{"formula": "orthorhombic ThTi6N2 (thorium titanium nitride)", "sg": "P2_12_12", "xc": "r2SCAN", "density ρ [g/cm³]": 6.45, "E_hull (compound itself excluded from the hull) [meV atom⁻¹]": 26, "cohesion energy [eV per atom]": 5.79, "total DOS at the Fermi energy [per eV per atom]": 0.60}
{"formula": "triclinic Ga5RuO4 (gallium ruthenium oxide)", "sg": "P1", "xc": "r2SCAN", "ΔEf [eV per atom]": -1.45}
{"formula": "tetragonal Ti2RhCu2Ge2Si2", "sg": "P4mm", "xc": "r2SCAN", "ΔEf [eV per atom]": -0.42}
{"formula": "Fe6Ta4O19", "sg": "P-31m", "case": "(0001) surface", "xc": "r2SCAN", "remark": "may be polar", "γ_surf [J/m²]": 0.77}
{"formula": "Ba4Mn6BiSbAs6", "sg": "P4mm", "xc": "r2SCAN", "compression modulus [GPa]": 46}
{"formula": "tetragonal Bi2SnO4 (bismuth tin oxide)", "sg": "P4mm", "xc": "r2SCAN+rVV10", "net magnetic moment μ [μ_B/atom]": 0.00}
{"formula": "orthorhombic Ti5C2S", "sg": "Cmcm", "xc": "r2SCAN", "atomic volume [Å³ per atom]": 13.0}
{"formula": "rhombohedral phosphorus pentasulfide", "sg": "R3", "xc": "r2SCAN+rVV10", "ΔEf [eV per atom]": -0.18, "measured": "P2S5 (P-1): formation enthalpy = -186 kJ/mol"}
{"formula": "Cu3P", "sg": "P63cm", "case": "(11-21) surface", "xc": "r2SCAN+rVV10", "γ_surf [J/m²]": 1.12}
{"formula": "monoclinic Sc2Mn3Si (scandium manganese silicide)", "sg": "C2", "case": "double counting: fixed, bands: r2scan, kelvin: 600", "xc": "r2SCAN+DMFT at 600 K with a fixed double counting", "smaller of the magnetic-ion shares of the valence and conduction band edge states in DMFT, taken as 0 when no gap exists or a wide band sets it [%]": 0.00}
{"formula": "Co2GeSi", "sg": "P21", "case": "(100) surface, no spin", "xc": "r2SCAN", "work function [eV]": 4.57}
{"formula": "orthorhombic Ag2TaSbO6", "sg": "Imma", "xc": "r2SCAN", "net magnetic moment μ [μ_B/atom]": 0.00}
{"formula": "Y3TiO6", "sg": "Pm", "xc": "r2SCAN+U", "remark": "the magnetic order is undecided", "net magnetic moment μ [μ_B/atom]": 0.03}
{"formula": "orthorhombic ordered TiGe0.5Si1.5", "sg": "C222_1", "case": "(130) surface plane", "xc": "r2SCAN", "work function [eV]": 4.14}
{"formula": "monoclinic Na4WO5 (sodium tungsten oxide)", "sg": "C2/m", "xc": "r2SCAN", "atomic volume [Å³ per atom]": 11.9}
{"formula": "tetragonal MgMnIr intermetallic", "sg": "P4/nmm", "xc": "r2SCAN", "atomic volume [Å³ per atom]": 15.5}